DFT results

Q: What does HSE06 give for a single H2O inserted as an intact molecule or an OH pair into an a-InGaZnO4 model cooled at 3 K/ps (mean of void-adjacent sites) (remark: a learned potential made the glass; not checked against measurements, and a related check on crystals missed)?
A: The energy of two hydroxyls relative to the intact molecule is -0.47 eV.